* Al$_{2}$CuNi [R3m, rhombohedral], (11$\bar{2}$0) slab, 6.8 Å thick: r²SCAN+rVV10 near-Fermi-level density of states (DOS, window half-width ≈ 0.2 eV) 0.647 states/eV per atom
* PdPt$_{2}$Co [R$\bar{3}$m, rhombohedral]: WC near-Fermi-level density of states (DOS, window half-width ≈ 0.2 eV) 1.061 states/eV per atom, average band velocity magnitude at E$_{F}$ 4.004 10⁵ m/s, spin polarisation in the vicinity of the Fermi level -33.55 %, max. atomic spin moment m$_{s}$ 1.975 μ_B
* AuPd$_{5}$Mg$_{4}$ [P4/mmm, tetragonal], (110) slab, 9.1 Å thick: r²SCAN (remark: doubtful) near-Fermi-level density of states (DOS, window half-width ≈ 0.2 eV) 0.356 states/eV per atom
* Zn$_{3}$Ti [P6$_{3}$/mmc, hexagonal], (0001) slab, 10.7 Å thick: r²SCAN near-Fermi-level density of states (DOS, window half-width ≈ 0.2 eV) 0.821 states/eV per atom
* In$_{2}$PdIrMg$_{4}$ [P$\bar{6}$m2, hexagonal], (11$\bar{2}$0) slab, 4.6 Å thick: HSE06 near-Fermi-level density of states (DOS, window half-width ≈ 0.2 eV) 0.387 states/eV per atom
* NbTiZr$_{2}$N$_{4}$ [P$\bar{6}$m2, hexagonal]: r²SCAN+rVV10 near-Fermi-level density of states (DOS, window half-width ≈ 0.2 eV) 0.405 states/eV per atom
* WMoIrAg [Pmm2]: PBEsol near-Fermi-level density of states (DOS, window half-width ≈ 0.2 eV) 0.763 states/eV per atom, modulus of rigidity (Hill average) 112.4 GPa, Young's modulus (Voigt–Reuss–Hill average) 294.3 GPa, Hill-averaged Poisson ratio 0.309, longitudinal sound speed in the polycrystalline material 5.076 km/s, transverse acoustic velocity v$_{T}$ in polycrystalline form 2.667 km/s
* Au3Cu2 [I4/mmm], (110) surface, 8.0 Å film: r²SCAN near-Fermi-level density of states (DOS, window half-width ≈ 0.2 eV) 0.282 states/eV per atom
* La2AgSi, (010) film, about 9 Å thick (on the ordered crystal's own axes): LDA near-Fermi-level density of states (DOS, window half-width ≈ 0.2 eV) 0.994 states/eV per atom
* Hf$_{3}$Ge$_{2}$ [P4/mbm, tetragonal], (101) slab, 6.5 Å thick: r²SCAN near-Fermi-level density of states (DOS, window half-width ≈ 0.2 eV) 0.856 states/eV per atom
* NiMo$_{4}$Ta$_{5}$ [P4/mmm, tetragonal]: BEEF-vdW near-Fermi-level density of states (DOS, window half-width ≈ 0.2 eV) 0.803 states/eV per atom
* Ca2Pd2Cu [Immm]: mBEEF near-Fermi-level density of states (DOS, window half-width ≈ 0.2 eV) 0.308 states/eV per atom
* Ni$_{4}$Rh [I4/m, tetragonal], (110) slab, 4.0 Å thick: PBEsol+SOC near-Fermi-level density of states (DOS, window half-width ≈ 0.2 eV) 2.082 states/eV per atom, max. atomic spin moment m$_{s}$ 0.823 μ_B, largest magnitude of the atomic orbital moment μ$_{L}$ 0.079 μ_B
* MoReS3Se [P2/m], sheet, 3 layers: HSE06+D3(BJ) near-Fermi-level density of states (DOS, window half-width ≈ 0.2 eV) 0.393 states/eV per atom
* BiCuCa [P6$_{3}$mc, hexagonal], (10$\bar{1}$0) slab, 8.0 Å thick: PBEsol near-Fermi-level density of states (DOS, window half-width ≈ 0.2 eV) 0.100 states/eV per atom
* Ni$_{3}$CoFe [I4mm, tetragonal], (100) slab, 4.9 Å thick: PBEsol near-Fermi-level density of states (DOS, window half-width ≈ 0.2 eV) 1.530 states/eV per atom, spin polarisation in the vicinity of the Fermi level -76.45 %, max. atomic spin moment m$_{s}$ 2.865 μ_B